First-principles data

[r2SCAN+U with independent particles and HSE06's gap, at 589 nm] Mg2Ni2Ta2O9 (space group P-3c1, no. 165), gap: HSE06, wavelength: 589, thickness: 500: refractive index n at 589 nm (below the direct band gap) = 2.05, double refraction at 589 nm (if that is longer than the direct-gap wavelength) = 0.054
[r2SCAN] CaMgGaTaO6 (space group Pc): K0 = 177 GPa